RhAg2In [P4/mmm], neutral Rh vacancy, 32-atom cell by DFT (r2SCAN) -> mean density of states in a window of roughly ±0.4 eV centred on EF 0.303 states/eV per atom
monoclinic BaH4O2Br2 (001) surface [C2/c], 15.2 Å thick film by DFT-PBEsol -> E_vac − E_CBM 2.1 eV
hexagonal Mg3Y3Rh2Zn (10-10) surface [P-62m], 6.4 Å thick film by hybrid DFT (HSE06) -> calculated band-gap energy 0.0 eV
triclinic AgAuAl2STe3 [P1] by vdW-DF-cx (remark: doubtful: it includes the strain energy of another functional's geometry) -> formation energy referenced to the P1 phases of Ag2Al2STe3 and Au2Al2STe3 19.64 meV atom⁻¹
cubic Si8C7Ge [F-43m], neutral carbon monovacancy (site 2 of 2), calculated in a cell of 64 atoms by DFT (r2SCAN) (remark: doubtful) -> total spin magnetic moment of the cell 0.250 μB, largest single-site spin moment (m_max) 0.015 μB
tetragonal BeCu2SiTe4 [I-42m], antimony on the tellurium site, 1 out of 16 by hybrid DFT (HSE06) (remark: doubtful: it includes the strain energy of another functional's geometry) -> energy of substitution 1.1 eV
monoclinic MgZn2P2 [C2/m] by DFT (r2SCAN) -> lattice parameter a 6.785 Å, cell length b 3.917 Å, length of lattice vector c 6.480 Å, theoretical density 4.185 g/cc, average nearest-neighbor distance 2.471 Å, Mg–neighbour distance averaged over the 6 closest atoms 2.757 Å
rhombohedral InCrO3 (0001) surface [R-3], 9.4 Å thick film by r²SCAN+rVV10 -> magnetization M 0.6 μ_B/atom